Calculated properties

- monoclinic SrFeGe₂ (#11), neutral missing Fe atom, Fe-rich: r²SCAN formation energy 0.19 eV
- LiNiSi2O6 (P21/c), neutral O vacancy, O-rich: r2SCAN+U formation energy 0.02 eV